DFT results

We ran r2SCAN+rVV10 on Cu3ZnTi24Se48I (#6) and found that its area-normalized exfoliation energy is 9.2 meV/Å^2.
When Hf2TaSe6 (#162) is calculated with r2SCAN+D4, the area-normalized exfoliation energy is 16.1 meV/Å^2 and the exfoliation energy excluding the vdW contribution is 5.4 meV/Å^2.
When Ta7S (P4/nmm) is calculated with r2SCAN+D4, the area-normalized exfoliation energy is 31.4 meV/Å^2 and the exfoliation energy excluding the vdW contribution is 12.2 meV/Å^2.
We ran r2SCAN+rVV10 on Cu3ZnTi24Se48Br (Pm) and found that its area-normalized exfoliation energy is 6.6 meV/Å^2.
When HfVTe4 (#10) is calculated with r2SCAN+rVV10, the area-normalized exfoliation energy is 22.2 meV/Å^2 and the exfoliation energy excluding the vdW contribution is 5.6 meV/Å^2.
When Zr5Te6 (#194) is calculated with r2SCAN+rVV10, the area-normalized exfoliation energy is 27.2 meV/Å^2 and the exfoliation energy excluding the vdW contribution is 7.8 meV/Å^2.
We ran r2SCAN+D4 on CuHf2Ge2Se6 (Pmn21) and found that its area-normalized exfoliation energy is 27.5 meV/Å^2 and its exfoliation energy excluding the vdW contribution is 11.9 meV/Å^2.
When LaGeSe3 (P21/c) is calculated with r2SCAN+D4, the area-normalized exfoliation energy is 29.1 meV/Å^2 and the exfoliation energy excluding the vdW contribution is 15.3 meV/Å^2.
When Te4S2O13 (Pm) is calculated with r2SCAN+D4, the area-normalized exfoliation energy is 30.8 meV/Å^2 and the exfoliation energy excluding the vdW contribution is 18.1 meV/Å^2.